DFT results

Decohesion at a (10-10) layer of interstitial iron atoms in AlN (#186) (wurtzite structure, 1.62 Fe per nm² or 1 per 4 primitive cells of the plane, neutral cell, cut between atomic planes 1.79 Å apart, with Al and N outermost on both sides) was studied in r2SCAN+rVV10 on r2SCAN geometries (remark: not checked against measurements), where its change in the rigid work of separation per Fe atom (from the pure crystal's) equals -3.26 eV, its peak traction (in rigid separation, estimated at r2SCAN's peak opening) equals 37.8 GPa and its relative change in the peak traction (from the pure crystal's, estimated at r2SCAN's peak opening) equals -16.5 %.